Computed values

optPBE-vdW predicts that L10 FeNi in #123 (-1.5% uniaxial strain parallel to [100]) (remark: doubtful) has an avg. Fermi velocity v_F of 4.418 10⁵ m/s.